rhombohedral BiPFe₂O₆ [R3m], ↑↓↑↓ spin stacking of (10-11) planes | DFT (PBEsol) (remark: doubtful) | energy relative to the ferromagnetic start: -212.1 meV per Fe atom
gamma′-Fe₄C, treated as non-magnetic | r2SCAN meta-GGA (remark: doubtful: it includes the strain energy of another functional's geometry) | energy relative to the ferromagnetic start: 829.2 meV per Fe atom
FeYAsS [P4/nmm], spins alternating (001) planes | PW91 (remark: doubtful: it includes the strain energy of another functional's geometry) | energy relative to the ferromagnetic start: 2.20 meV per Fe atom
D019 Fe₃Sn, treated as non-magnetic | LAK (remark: doubtful: it includes the strain energy of another functional's geometry) | energy relative to the ferromagnetic start: 1520 meV per Fe atom
Fe3AlH [Pm-3m], spins alternating (111) planes | PW91 (remark: doubtful: it includes the strain energy of another functional's geometry) | energy relative to the ferromagnetic start: 115.9 meV per Fe atom
rhombohedral iron platinum (FePt) [R-3m], ↑↓↑↓ spin stacking of (10-11) planes | DFT (PBE) (remark: doubtful: it includes the strain energy of another functional's geometry) | energy relative to the ferromagnetic start: 122.2 meV per Fe atom
rhombohedral SbFeO₃ [R3c], ↑↓↑↓ spin stacking of (0001) planes | r2SCAN meta-GGA (remark: doubtful: it includes the strain energy of another functional's geometry) | energy relative to the ferromagnetic start: -908.2 meV per Fe atom
triclinic SrFe₂P₄O₁₄ [P-1], treated as non-magnetic | DFT (PBEsol) | energy relative to the ferromagnetic start: 810.1 meV per Fe atom